Simulation summary

According to DFT-PBE, zinc-blende CdSe (F-43m) (on the lattice of HgSe) has a shear modulus (Hill average) of 15.30 GPa, a Young's modulus (Hill average) of 40.57 GPa, an elastic constant C11 of 51.23 GPa, an elastic constant C12 of 32.59 GPa and an elastic constant C44 of 21.33 GPa. Experimentally, CdSe (F-43m) has a Young's modulus of 53 GPa (film, on GaSb (211)B substrate, nanoindentation). Experimentally, unstrained CdSe (P63mc) has a shear modulus of 15.3 GPa.